Simulation summary

compound & system & theory & nearest-neighbor Ta-Sb distance (charge state +1) [Å] & tantalum displacement from the lattice site in the +1 charge state [Å] & nearest-neighbor Ta-Sb distance (charge state 0) [Å] & tantalum displacement from the lattice site in the 0 charge state [Å] \\
\hline
InSb & Ta_In defect & r²SCAN+rVV10 & 2.73 & 0.07 & 2.75 & 0.06 \\